Computed values

We ran HSE03 on the (100) face of CaPt3Si (space group #107) (film 4.0 angstroms in thickness) and found that its surface energy σ is 1.35 J m-2.
When neutral V_Te in YAsTe (space group #129) (supercell size: 48 atoms, reference: pure elements) is calculated with r2SCAN+SOC (remark: doubtful: it includes the strain energy of another functional's geometry), the defect formation enthalpy ΔH_f is 1.17 eV.
We ran r2SCAN meta-GGA on Ag_Pt in CaPtP (space group #187) (with 25% silver) and found that its density of states within about 0.4 eV of the Fermi energy is 0.310 states/eV per atom.
We ran HSE06 hybrid DFT on Sc2AsSe (space group #194) and found that its density of states within about 0.4 eV of the Fermi energy is 0.363 states/eV per atom, its Hill-averaged shear modulus G_H is 60.83 GPa, its VRH Young's modulus is 149.2 GPa, its C11 is 157.7 GPa, its C12 is 49.78 GPa and its C13 is 58.04 GPa.
We ran vdW-DF3-opt1 on the (11-20) surface of SrAu3 (space group R-3m) (7.0 Å film) (remark: doubtful: it includes the strain energy of another functional's geometry) and found that its surface energy σ is 0.89 J m-2.
When YZnAl (space group P-62m) is calculated with DFT (PBEsol), the computed E_gap is 0.00 eV.
When neutral V_Te (site 3 of 3) in Ba2CdTe3 (space group #62) (48-atom simulation cell) is calculated with r2SCAN meta-GGA, the largest displacement of a host atom is 0.997 Å.
When Bi_Se (3-fold site) in ScSe5 (space group #63) (on 1 of 30 sublattice sites) is calculated with HSE06+D3(BJ) (remark: doubtful), the density of states within about 0.4 eV of the Fermi energy is 0.088 states/eV per atom.
We ran HSE06 hybrid DFT on 9R-barium ruthenate and found that its density of states within about 0.4 eV of the Fermi energy is 0.355 states/eV per atom.
When Bi_Ta (next to 4 Ta and 12 V) in HfTa3V8 (space group #156) (with 11.1% bismuth) is calculated with r2SCAN+D3(BJ), the density of states within about 0.4 eV of the Fermi energy is 1.094 states/eV per atom.
When As_Nb in niobium (Nb) (with 12.5% arsenic) is calculated with LDA (VWN), the density of states within about 0.4 eV of the Fermi energy is 0.712 states/eV per atom.
When an atomically thin sheet of 2H-tungsten ditelluride (space group #194) (2L) is calculated with rev-vdW-DF2, the EA is 3.85 eV.